| Compound | Symmetry | System | Method | Remark | DOS within ~0.2 eV of EF [states/eV per atom] |
|---|---|---|---|---|---|
| GeSb2Te4 | R-3m | +0.5% biaxial strain in the (0001) plane | DFT (r2SCAN) | doubtful | 0.322 |